| crystal | theory | remark | result | observed |
|---|---|---|---|---|
| Si(111)/Ca interface | r2SCAN with HSE06 band edges | - | electron barrier height 0.485 eV; hole barrier height 0.634 eV | Ca on Si: Schottky barrier for electrons = 0.4 eV (300 K, n-type) |
| YCu5(10-10) (P6/mmm) on a MgO(100) (Fm-3m) substrate | r2SCAN+rVV10 with HSE06 band edges | this method failed a lab check: a barrier's change between two metals on one substrate | electron barrier height 2.42 eV; hole barrier height 4.28 eV | - |
| amorphous Lu0.6P0.4O1.9 in contact with 4H-SiC | r2SCAN with hybrid band edges | a learned potential made the glass; this method failed a lab check: barrier for electrons | conduction band discontinuity (insulator minus the semiconductor) 2.15 eV | - |
| NdPt2(110) (Fd-3m) on a Ho2O3(110) (Ia-3) substrate | r2SCAN+rVV10 with HSE06 band edges | this method failed a lab check: a barrier's change between two metals on one substrate; 4f levels left out | electron barrier height 1.47 eV; hole barrier height 4.06 eV | - |
| Al(111) (Fm-3m) on a CuI(111)B (F-43m) substrate, lattice match 4 | r2SCAN+rVV10 with HSE06 band edges | this method failed a lab check: a barrier's change between two metals on one substrate | electron barrier height 1.59 eV; hole barrier height 0.966 eV | - |
| Fe(110)/Hf-terminated SrHfO3(101) (orthorhombic perovskite type) interface | r2SCAN+rVV10 with HSE06 band edges | - | electron barrier height 2.48 eV | - |
| Ta2GaC(0001) (P63/mmc) on a GaF3(0001) (R-3c) substrate, lattice match 2 | r2SCAN+rVV10 with HSE06 band edges | this method failed a lab check: a barrier's change between two metals on one substrate | electron barrier height 1.39 eV; hole barrier height 6.37 eV | - |
| Cr(100) (Im-3m) on a MgO(100) (Fm-3m) substrate | r2SCAN+rVV10 with HSE06 band edges | this method failed a lab check: a barrier's change between two metals on one substrate | electron barrier height 1.63 eV; hole barrier height 5.06 eV | - |
| P21/m Pt6Si5(001) on Pnma GeSe(100) | r2SCAN+rVV10 with HSE06 band edges | this method failed a lab check: a barrier's change between two metals on one substrate | electron barrier height 0.541 eV; hole barrier height 0.790 eV | - |
| PdCu3(100) (Pm-3m) on a NaN3(01-12) (R-3m) substrate | r2SCAN+rVV10 with HSE06 band edges | this method failed a lab check: a barrier's change between two metals on one substrate | electron barrier height 2.52 eV; hole barrier height 2.72 eV | - |
| La2BiO2(101) (I4/mmm) on a ZnGeP2(110) (I-42d) substrate | r2SCAN+rVV10 with HSE06 band edges | this method failed a lab check: a barrier's change between two metals on one substrate | electron barrier height 1.61 eV; hole barrier height 0.260 eV | - |
| Au(111) (Fm-3m) on an AlGaN2(010) (Pmc21) [wurtzite (10-10)] substrate | r2SCAN+rVV10 with HSE06 band edges | this method failed a lab check: a barrier's change between two metals on one substrate | electron barrier height 2.28 eV; hole barrier height 2.11 eV | - |
| HfIr3(100) (Pm-3m) on a CaS(100) (Fm-3m) substrate | r2SCAN+rVV10 with HSE06 band edges | this method failed a lab check: a barrier's change between two metals on one substrate | electron barrier height 0.178 eV; hole barrier height 3.22 eV | - |
| InGaAs2(001)/Ta interface | r2SCAN with HSE06 band edges | this method failed a lab check: a barrier's change between two contacts on one III–V crystal; this method failed a lab check: a barrier's change between two nitrides or other such compounds on Si or Ge | electron barrier height -0.0276 eV; hole barrier height 0.547 eV | - |
| Pm-3m LuMg(110) on Fm-3m MgO(100), fit 2 | r2SCAN+rVV10 with HSE06 band edges | this method failed a lab check: a barrier's change between two metals on one substrate | electron barrier height 1.85 eV; hole barrier height 4.85 eV | - |
| Fm-3m Al(100) on Fm-3m HfO2(110), fit 4 | r2SCAN+rVV10 with HSE06 band edges | this method failed a lab check: a barrier's change between two metals on one substrate | electron barrier height 1.12 eV; hole barrier height 4.31 eV | Al on HfO2: Schottky barrier for electrons = 2.3 eV (film, Al/HfO2/SiO2/Si stack, internal photoemission) |